r2SCAN+rVV10 predicts that Br6 K1 Pa1 Rb1 (space group P-31c) has a 4p-projected electron count per Rb site in the occupied bands of 6.0, a Rb 4p-band center vs. VBM (occupied states) of -11.25 eV, a 3p-projected electron count per K site in the occupied bands of 6.0, a K 3p-band center vs. VBM (occupied states) of -13.94 eV, a 6d-projected electron count per Pa site in the occupied bands of 2.2 and a 5f-projected electron count per Pa site in the occupied bands of 1.8.
r2SCAN+rVV10 gives Se1 Sn1 Te2 (space group Cmcm) a nearest-neighbour bond length d(Sn–Se) of 2.85 Å and a dNN(Te–Te) of 3.03 Å.